formula	system	functional	remark	isotropic component of the aluminum-27 hyperfine interaction [MHz]	axial part b of the aluminum-27 hyperfine interaction (A∥ = A_iso + 2b) [MHz]
theta-Al2O3	pair made of an Al vacancy and a H interstitial defect (V_{Al}–H_{i}), charge -1, spin 1/2, on the Al site with 4 O at a mean 1.77 Å, about Cs symmetry, nucleus: Al with 4 O at 1.75 to 1.80 Å, 4.32 Å from the atom with the most spin, mean of 2 alike	r2SCAN on HSE06 geometries	the isotropic part lacks core polarization	0.66	0.34
AlN	Pd dopant on an Al site (Pd_{Al}), charge +1, spin 1, about C3v symmetry, nucleus: Al with 4 N at 1.88 to 1.98 Å, 4.82 Å from the atom with the most spin	HSE06	the isotropic part lacks core polarization	0.15	0.21
hafnon (HfSiO4)	pair made of an Al dopant on a Si site and a P dopant on a Si site (Al_{Si}–P_{Si}), charge -1, spin 1/2, about C1 symmetry, nucleus: Al with 4 O at 1.72 to 1.73 Å, part of the defect, 3.75 Å from the atom with the most spin	r2SCAN on HSE06 geometries	this charge is never the stable one; the isotropic part lacks core polarization	-0.20	0.24
hexagonal La2O3	pair made of an Al dopant on a La site and a native O interstitial (Al_{La}–O_{i}), charge +1, spin 1/2, about C1 symmetry, nucleus: Al with 4 O at 1.80 to 1.84 Å, part of the defect, 2.33 Å from the atom with the most spin	HSE06	the isotropic part lacks core polarization	-10.8	0.50
GaN	pair made of an Al dopant on a Ga site and a Fe dopant on a Ga site (Al_{Ga}–Fe_{Ga}), charge 0, spin 5/2, about C1 symmetry, nucleus: Al with 4 N at 1.89 to 1.91 Å, part of the defect, 3.18 Å from the atom with the most spin	PBEsol on HSE06 geometries	the isotropic part lacks core polarization	3.45	0.66
4H-SiC	pair made of an Al dopant on a Si site and a vanadium dopant on a Si site, 4H polytype, charge -1, spin 1/2, on the hexagonal site of Si and the quasi-cubic site of Si, about Cs symmetry, nucleus: Al with 4 C at 1.97 to 2.00 Å, part of the defect, 3.09 Å from the atom with the most spin	HSE06	the isotropic part lacks core polarization	-1.91	-0.70